Calculated properties

tetragonal O1 Se3 Sr4 [P4/mmm] by r2SCAN-L (remark: doubtful: it includes the strain energy of another functional's geometry) → formation energy -2.25 eV/atom
orthorhombic B4 Co1 Cr6 Fe1 [Amm2], ε_biax = +1.6% in the (001) plane, all other strains zero by N12 → density of states within about 0.4 eV of the Fermi level 0.850 states/eV per atom
monoclinic ordered Hf0.5Ti0.5MoN [Pm], applied [001]–[010] shear of +4.5% by MS-PBEl → density of states within about 0.2 eV of the Fermi level 0.438 states/eV per atom, energy relative to the unstrained cell 12.88 meV/atom, shear stress 7.153 GPa
cubic Ca2 Rh1 [Fm-3m] by optB88-vdW → density of states within about 0.2 eV of the Fermi level 0.769 states/eV per atom, mean Fermi velocity 4.005 10⁵ m/s
orthorhombic Ag3 Au1 Sr4 [Pmm2] by HSE06 → volume 32.2 Å³/atom
monoclinic Cu1 Hg2 Mg2 S8 Zn3 [Pm] by r2SCAN → formation energy -0.81 eV/atom
SrSbS4 [P-1], -1.5% biaxial strain in the (001) plane by r2SCAN → calculated band gap 1.14 eV
tetragonal Mg1 Na2 S4 Sn1 [I-4] by HSE06 (remark: doubtful: it relaxed to a cell whose proportions differ from the given one's by over 8%) → electron effective mass 0.35 m_e
Rb2SiH6 [Fm-3m] by HSE06 → volume 15.0 Å³/atom
rhombohedral Bi3 In1 Te6 [R3m] by PET-OMAD-S+D3(BJ) (machine-learned potential) → formation energy -0.23 eV/atom
orthorhombic ordered Cd0.5Mg0.5Se [Pmmn] by vdW-DF2 → volume 30.6 Å³/atom
rhombohedral Ba1 Bi1 S1 Se1 [R3m] by PET-OMat-S (machine-learned potential) (remark: without LO-TO splitting) → highest zone-center phonon 185 cm-1
orthorhombic Cd1 Mg5 [Amm2] by WC (remark: doubtful: it includes the strain energy of another functional's geometry) → formation energy -0.04 eV/atom
Cr6InP [Pm-3], on the lattice of Cr6AlP by r2SCAN → bulk modulus 305 GPa
Ir3Al [I4/mcm], at 15 GPa by r2SCAN → lattice constant a 5.169 Å, lattice constant c 8.067 Å, density 18.60 g/cm³, mean distance to the nearest neighbour 2.500 Å, shortest distance from Al to its first shell of neighbours 2.471 Å, longest distance from Al to its first shell of neighbours 2.585 Å
monoclinic Mg1 O6 P1 V1 [Cm] by RPA@r2SCAN → formation energy -2.43 eV/atom
monoclinic Au2 F5 Pd1 [C2/m] by SevenNet-l3i5 (machine-learned potential) (remark: doubtful: it relaxed to a cell whose proportions differ from the given one's by over 8%) → lowest optical phonon at the zone centre (negative if imaginary) 26.00 cm⁻¹
orthorhombic Ta [Cccm] by r2SCAN → lattice constant a 2.935 Å, lattice constant b 5.145 Å, lattice constant c 14.65 Å, density 16.30 g/cm³, mean distance to the nearest neighbour 2.847 Å, shortest distance from Ta to another atom 2.847 Å [experiment: Ta (Im-3m): density = 16.6 g/cm³ (bulk)]
tetragonal Al1 O6 Pb2 Ta1 [P4/mmm] by SevenNet-l3i5 (machine-learned potential) → elastic constant C44 96.18 GPa, Poisson's ratio (Hill average) 0.265, longitudinal speed of sound in a polycrystal 5.607 km/s, transverse speed of sound in a polycrystal 3.168 km/s, elastic Debye temperature 451.0 K
Ca2OsBiO6 [R-3], -2% biaxial strain in the (0001) plane by HSE06 → lattice constant a 5.738 Å, lattice constant c 14.19 Å, density 7.083 g/cm³, mean distance to the nearest neighbour 2.061 Å, shortest distance from O to its first shell of neighbours 1.965 Å, longest distance from O to its first shell of neighbours 1.965 Å
rhombohedral As1 In2 Ni3 [R-3m] by r2SCAN+rVV10 → density of states within about 0.2 eV of the Fermi level 0.437 states/eV per atom
trigonal ordered Sc0.5In0.5N [P3m1], -2.4% [0001] uniaxial strain by HSE06 → calculated band gap 1.80 eV
rhombohedral Al3 Co3 Si1 [R-3m] by r2SCAN → calculated band gap 0.00 eV
monoclinic Br1 Pd1 S1 [C2/m] by r2SCAN+rVV10 → calculated smallest direct gap 1.025 eV